r2SCAN+rVV10 run on parallel InSe bilayer at 50% of the interlayer displacement from AbbA BccB to AbbA CaaC stacking, anion sites in capitals, lowest plane first, at a biaxial strain of -2% (remark: not checked against measurements) finished: energy difference ΔE from the AbbA BccB stacking order = 16.41 meV per unit cell, spacing of the atomic planes bounding the van der Waals gap = 3.289 Å
DFT (LDA) run on a parallel bilayer of GaSe-type AlTe on InSe in AbbA AbbA stacking, sites lettered from the bottom, anions in capitals, strained to a common lattice (remark: not checked against measurements) finished: energy difference ΔE from the AbbA BccB stacking order = 78.86 meV per unit cell, spacing of the atomic planes bounding the van der Waals gap = 3.917 Å, out-of-plane potential difference (top minus bottom, in vacuum) = 108.0 mV